Crystal  Symmetry  Method  Cell volume per atom [Å3/atom]
ErRh₃Be₂  Imma, #74  GGA-PBEsol  13.7
Ta₆B₄C₅  C2/m, #12  r²SCAN  10.2